Simulation summary

PBEsol gives the (110) surface plane of MnRh [Pm-3m, #221] (8.5 Å thick layer) a mean nearest-neighbor separation of 2.527 angstrom, a film thickness measured between the outermost atomic centers of 6.459 angstrom and a minimum atomic pair distance r_min of 2.474 angstrom.

PBEsol gives a film, in (111) orientation, of Pd (palladium) (thickness of about 9 Å, with substitution of the outermost Pd by Co) a mean nearest-neighbor separation of 2.536 angstrom, a thickness d from the bottommost to the topmost atom of 6.283 angstrom and a first-neighbor distance from a substitutional site to the film's host atoms of 2.536 angstrom.